1. CaRuAsF(101) surface [P4/nmm, No. 129], slab thickness = 10.8 Å: AM05 (remark: doubtful: it includes the strain energy of another functional's geometry) surface formation energy 1.18 J m-2